Compound & Symmetry & Method & Result \\
\hline
Ti4WCo5 & P4/mmm & r2SCAN & interband ε2 (3 eV) 28; interband ε2 (5 eV) 10 \\
Al2Pd9Y & P4/mmm, no. 123 & r2SCAN & field gradient Vzz (Y) -0.31 ×10²¹ V/m²; field gradient's asymmetry (Y) 0.00; field gradient Vzz (Al) -0.22 ×10²¹ V/m²; field gradient's asymmetry (Al) 0.00; quadrupole coupling size (Al) 0.795 MHz; highest NQR line (Al) 0.238 MHz \\
Ca3P & P2_1/m, no. 11 & r2SCAN+rVV10 & volume 32.8 Å³ per atom \\
MnCaRbCl5 & C2/c, no. 15 & r2SCAN+U+rVV10 & nearest neighbours (Mn–Cl) 2.37 Å; nearest neighbours (Ca–Cl) 2.62 Å; nearest neighbours (Rb–Cl) 3.17 Å \\